First-principles data

Task: estimate the HSE06 hybrid DFT result for La2Ni2Sn in P4/mbm.
Answer: density of states within about 0.4 eV of the Fermi level 0.471 states/eV per atom

Q: What does HSE06 hybrid DFT give for Ir substituting for Cu in Cu3AsS4 in P-43m (1 in 12)?
A: The density of states within about 0.4 eV of the Fermi level is 0.176 states/eV per atom.

Q: What does r2SCAN+D3(BJ)-ATM+SOC give for Sn substituting for Ti in ZrTi2N in Cmmm (1 in 18)?
A: The density of states within about 0.4 eV of the Fermi level is 0.594 states/eV per atom.

Q: What does DFT (PBEsol) give for Y on the Ca site (16-fold site) in Ca3Ni7Si2 in C2/m (1 in 9)?
A: The density of states within about 0.4 eV of the Fermi level is 0.569 states/eV per atom.

Task: estimate the r2SCAN meta-GGA result for a neutral vacant Ge site (next to 3 Hf and 6 Mo) in HfMoGe in P31m (27-atom cell).
Answer: density of states within about 0.4 eV of the Fermi level 0.563 states/eV per atom

Q: What does SOGGA give for Pd2SnTe3Se3 in Cm?
A: The density of states within about 0.4 eV of the Fermi level is 0.468 states/eV per atom.

Task: estimate the HSE06 hybrid DFT result for Mn on the Ru site in LaRuIrB2 in I-4m2 (11.1% Mn).
Answer: density of states within about 0.4 eV of the Fermi level 0.244 states/eV per atom

Task: estimate the r2SCAN meta-GGA result for As substituting for P (site 1 of 2) in La4SbP2Se in P2/m (1 in 8).
Answer: density of states within about 0.4 eV of the Fermi level 0.305 states/eV per atom

Q: What does r2SCAN meta-GGA give for Pd on the Au site (site 2 of 3) in V2Au3 in P4/nmm (1 in 24) (remark: not the ground state; doubtful: the cells may be in different spin or electronic states, so their differences needn't come from the stated change)?
A: The density of states within about 0.4 eV of the Fermi level is 0.678 states/eV per atom, the spin polarisation near the Fermi level is 38.24 %, the net spin moment of the cell is 23.36 μB and the largest spin moment on one atom is 2.130 μB.

Q: What does r2SCAN+D3(BJ) give for W2TiMoS8 in Pmm2?
A: The density of states within about 0.4 eV of the Fermi level is 0.248 states/eV per atom.

Q: What does HISS give for YPdGa2 in Cmcm?
A: The density of states within about 0.4 eV of the Fermi level is 0.316 states/eV per atom.

Task: estimate the r2SCAN meta-GGA result for neutral Ni on the Al site in Y3PdNiCuAl3 in P3 (27-atom cell).
Answer: density of states within about 0.4 eV of the Fermi level 0.669 states/eV per atom

Q: What does r2SCAN meta-GGA give for Ti substituting for Ta in TaWGe in P31m (1 in 9)?
A: The density of states within about 0.4 eV of the Fermi level is 0.429 states/eV per atom.

Q: What does r2SCAN meta-GGA give for La substituting for Ti (14-fold site) in Ti in P6/mmm (11.1% La)?
A: The density of states within about 0.4 eV of the Fermi level is 1.257 states/eV per atom.

Q: What does r2SCAN meta-GGA give for a neutral vacant Al site (12-fold site) in UFe4Al8 in C2/m (26-atom cell)?
A: The density of states within about 0.4 eV of the Fermi level is 0.645 states/eV per atom, the spin polarisation near the Fermi level is -12.05 %, the net spin moment of the cell is 20.25 μB and the largest spin moment on one atom is 2.272 μB.

Task: estimate the HSE06 hybrid DFT result for B on the N site (next to 4 Ti and 2 Zr) in ZrTi3N4 in I4/mmm (1 in 16).
Answer: density of states within about 0.4 eV of the Fermi level 0.276 states/eV per atom

Q: What does DFT (PBEsol) give for a neutral Zn-on-Pt antisite (site 1 of 3) in Pt5Zn3 in Cmmm (32-atom cell)?
A: The density of states within about 0.4 eV of the Fermi level is 0.449 states/eV per atom.

Task: estimate the EV93 result for Cd on the In site in SrScPt2In in I-4m2 (1 in 5).
Answer: density of states within about 0.4 eV of the Fermi level 0.639 states/eV per atom

Q: What does DFT (PBEsol) give for neutral Ag on the In site in SrAgIn2 in Cmcm (32-atom cell)?
A: The density of states within about 0.4 eV of the Fermi level is 0.411 states/eV per atom.

Task: estimate the r2SCAN meta-GGA result for Ti5Rh3 in Im-3m.
Answer: density of states within about 0.4 eV of the Fermi level 1.040 states/eV per atom

Task: estimate the r2SCAN meta-GGA result for Ge on the Si site in Fe2Al3Si in Fd-3m (1 in 4).
Answer: density of states within about 0.4 eV of the Fermi level 0.539 states/eV per atom

Task: estimate the r2SCAN+SOC result for TiMo2Pt in P42/mmc.
Answer: density of states within about 0.4 eV of the Fermi level 1.070 states/eV per atom

Q: What does DFT (PBEsol) give for In on the Rh site in BaSr2RhO5 in Immm (1 in 4)?
A: The density of states within about 0.4 eV of the Fermi level is 0.365 states/eV per atom, the spin polarisation near the Fermi level is -36.97 %, the net spin moment of the cell is 3.625 μB and the largest spin moment on one atom is 0.813 μB.

Task: estimate the DFT (PBEsol) result for Sc2Hf2PdPt11 in I4/mmm.
Answer: density of states within about 0.4 eV of the Fermi level 0.447 states/eV per atom and energy of mixing from ScHfPt6 and ScHfPd6 in the P4/mmm structure -1.993 meV/atom